DFT results

HISS predicts that the (110) surface plane of Ag4 Sn1 (I4/m) (13.8 Å film) has an electron work function of 3.8 eV.